{"compound": "hydroxylated h-La2O3(0001) with 10.0 OH nm⁻²", "system": "surface O atom (bonded to 3 La, and to Al of the adsorbate; 0.7 Å below the adsorbate-free surface's top heavy atom) beside the adsorbed product of the step O-H* + AlMe2Cl → O-AlMeCl* + CH4, adsorbate coverage of 0.83 per nm²", "method": "r²SCAN+rVV10", "remark": "one of several forms of this termination; the surface is metastable, as it has a lower form; the product may have lower forms", "shortest O–La bond [angstrom]": 2.45, "distance from O to its farthest bonded La neighbor [angstrom]": 2.67, "O–Al bond length to the adsorbate [angstrom]": 1.75}